formula; space group; system; method; remark; result
IrF₄; Fdd2, No. 43; under an applied pressure of 7.5 GPa; DFT-PBEsol; -; "density of states within about 0.2 eV of the Fermi level 0.621 states/eV per atom; spin polarisation near the Fermi level -93.32 %"
ordered Ta₁.₅Nb₀.₅WRu; Pmm2, No. 25; -; DFT-r2SCAN; -; density of states within about 0.2 eV of the Fermi level 0.370 states/eV per atom
SrMg₆Al₂; P4/mmm, No. 123; biaxially strained by -0.75% in the (001) plane; TM; doubtful; density of states within about 0.2 eV of the Fermi level 0.385 states/eV per atom
SrIn; Pm-3m; -; MS1; -; "density of states within about 0.2 eV of the Fermi level 0.564 states/eV per atom; mean Fermi velocity 7.949 10⁵ m/s; energy relative to the R-3m structure -93.46 meV/atom"
Mo₃Ru₄Co; Cmm2, No. 35; -; WC; -; density of states within about 0.2 eV of the Fermi level 0.940 states/eV per atom
SbPTe₃; C2/m, No. 12; -; r²SCAN+D3(BJ); -; density of states within about 0.2 eV of the Fermi level 0.057 states/eV per atom
WC; P4/nmm, No. 129; biaxially strained by +1.5% in the (100) plane; DFT-r2SCAN; -; "density of states within about 0.2 eV of the Fermi level 0.459 states/eV per atom; mean Fermi velocity 7.445 10⁵ m/s; energy relative to the unstrained cell 8.531 meV/atom; mean in-plane stress, positive in tension 8.993 GPa"
Y₂ZrO₃; P3̄m1, No. 164; -; DFT-PBEsol; -; density of states within about 0.2 eV of the Fermi level 0.407 states/eV per atom
Ta₈Pt; I4/mmm, No. 139; -; SCAN+rVV10; -; density of states within about 0.2 eV of the Fermi level 0.683 states/eV per atom
BaGd₂Se₃; P3̄m1, No. 164; using the BaLa₂Se₃ cell parameters; DFT-r2SCAN; -; "density of states within about 0.2 eV of the Fermi level 0.689 states/eV per atom; spin polarisation near the Fermi level -31.01 %; shear modulus (Hill average) 24.97 GPa; Young's modulus (Hill average) 61.56 GPa; elastic constant C11 67.67 GPa; elastic constant C12 18.32 GPa"
ordered Cd₀.₅Zn₀.₅S; P4/mmm, No. 123; -; DFT-PBEsol; -; "density of states within about 0.2 eV of the Fermi level 0.212 states/eV per atom; mean Fermi velocity 3.383 10⁵ m/s; shear modulus (Hill average) 40.93 GPa; Young's modulus (Hill average) 106.7 GPa; elastic constant C11 145.3 GPa; elastic constant C12 63.31 GPa"
TiIr2B4; Immm; on the lattice of TiCo2B4; MS-PBEl; -; density of states within about 0.2 eV of the Fermi level 0.384 states/eV per atom
Ti₄CrFe₃; P4/mmm, No. 123; -; DFT-PBEsol; -; density of states within about 0.2 eV of the Fermi level 0.651 states/eV per atom
Mo₄WAl; C2/m, No. 12; -; DFT-PBEsol; -; density of states within about 0.2 eV of the Fermi level 0.567 states/eV per atom
B1 CdO; -; biaxially strained by +1.6% in the (001) plane; DFT-PBEsol; -; "density of states within about 0.2 eV of the Fermi level 0.183 states/eV per atom; mean Fermi velocity 2.343 10⁵ m/s; energy relative to the unstrained cell 3.809 meV/atom; mean in-plane stress, positive in tension 2.956 GPa"
LiNbPt₂; P4/mmm, No. 123; -; WC; -; "density of states within about 0.2 eV of the Fermi level 0.588 states/eV per atom; mean Fermi velocity 5.761 10⁵ m/s"
Mn₂InN; P6₃/mmc, No. 194; -; v2-sregTM; not the ground state; "density of states within about 0.2 eV of the Fermi level 0.665 states/eV per atom; spin polarisation near the Fermi level -47.86 %; largest spin moment on one atom 1.987 μB"
MoPd₇; I4/mmm, No. 139; (100) plane strained biaxially by -2.25%, remaining dimensions unchanged; DFT-PBEsol; -; "density of states within about 0.2 eV of the Fermi level 0.880 states/eV per atom; energy relative to the unstrained cell 23.60 meV/atom; mean in-plane stress, positive in tension -12.31 GPa"
rutile-type IrO₂; -; +4.5% [110]/[001] shear strain; HISS; -; "density of states within about 0.2 eV of the Fermi level 0.340 states/eV per atom; energy relative to the unstrained cell 8.166 meV/atom; shear stress 5.152 GPa"
Hg₄PbTe₅; R3̄m, No. 166; -; DFT-HSE06; doubtful; density of states within about 0.2 eV of the Fermi level 0.351 states/eV per atom
WPt₅; P4/mmm, No. 123; -; PBEsol+SOC; -; density of states within about 0.2 eV of the Fermi level 1.106 states/eV per atom
Mg₄PtPd₂Ag; R3̄m, No. 166; -; SCAN; -; density of states within about 0.2 eV of the Fermi level 0.349 states/eV per atom
Mg₂CoSn; P6₃/mmc, No. 194; (0001) plane strained biaxially by +1%, remaining dimensions unchanged; DFT-HSE06; -; density of states within about 0.2 eV of the Fermi level 0.350 states/eV per atom
ordered PtPdGe₀.₅Si₁.₅; Pm, No. 6; -; LAK; -; density of states within about 0.2 eV of the Fermi level 0.264 states/eV per atom